DFT results

La2Y2Lu2O9 (P3m1, no. 156) / r²SCAN / mean electron mass 1.95 m_e
MgHfAs2 (I-42d, no. 122) / GGA-PBE / mean electron mass 0.86 m_e
Ge2SiN4 (Cc) / LAK / mean electron mass 0.31 m_e
HfSnO4 (I41/a, no. 88), pressure: 12 GPa / GGA-PBEsol / mean electron mass 0.40 m_e
ordered AlAs0.5Sb0.5 (P3m1, no. 156), +2% strain along the [0001] axis, no transverse cell relaxation / PBE+D3(BJ) / mean electron mass 0.10 m_e
Na2HCl (P4/mbm, no. 127) / r²SCAN / mean electron mass 0.47 m_e
ScNbO4 (scandium orthoniobate) (Cmmm, no. 65) / GGA-PBEsol / mean electron mass 0.82 m_e
Cu2GaAlO4 (P2/m) / r²SCAN / mean electron mass 0.56 m_e
LaYHf2O7 (Imma, no. 74), +1% (100) biaxial strain, out-of-plane dimension fixed / GGA-PBEsol / mean electron mass 0.64 m_e
AgHgAsTe3 (Cc) / r2SCAN+D3(BJ) / mean electron mass 0.34 m_e
K3MoBr6 (Fm-3m, no. 225) / PW91 (remark: doubtful) / mean electron mass 1.75 m_e
CdHgIn2Al2O8 (Pm, no. 6), under biaxial strain of -0.8% in the (001) plane / GGA-PBE / mean electron mass 0.19 m_e
GaB5N6 (P-62m, no. 189) / GFN1-xTB (tight binding) (remark: doubtful: it relaxed to a cell whose proportions differ from the given one's by over 8%) / mean electron mass 1.24 m_e
BiPb2TaO6 (Amm2, no. 38) / r2SCAN+rVV10 (remark: doubtful: it relaxed to a cell whose proportions differ from the given one's by over 8%) / mean electron mass 0.53 m_e
HfGeO4 (hafnium germanate) (P21/c, no. 14) / GGA-PBEsol / mean electron mass 0.41 m_e
Pb4SnSeTe4 (Imm2, no. 44) / GGA-PBE (remark: doubtful) / mean electron mass 0.14 m_e
ordered Sb2S1.5Se1.5 (P21/m, no. 11), under biaxial strain of -0.5% in the (001) plane / r2SCAN+D3(BJ) / mean electron mass 0.34 m_e
BaB2ZrO6 (R-3, no. 148), under biaxial strain of +2% in the (0001) plane / optB88-vdW / mean electron mass 1.05 m_e
LaGaO3 (lanthanum gallium oxide) (Imma, no. 74), uniaxial strain ε = -1.5% along [001] / GGA-PBE / mean electron mass 0.41 m_e
CaFCl (P4/nmm) / r2SCAN+D3(BJ) / mean electron mass 0.64 m_e
Se5S (P1, no. 1), uniaxial strain ε = +2% along [001] / rev-vdW-DF2 / mean electron mass 0.15 m_e
LaGd3O6 (Pm, no. 6) / PBE+U (remark: doubtful) / mean electron mass 0.89 m_e
K2AuYCl6 (Fm-3m, no. 225), same cell size and shape as K2AuSbCl6 / GGA-PBEsol / mean electron mass 0.37 m_e
PbHfO2S (P4/mmm, no. 123), pressure: 6 GPa / optB86b-vdW / mean electron mass 0.17 m_e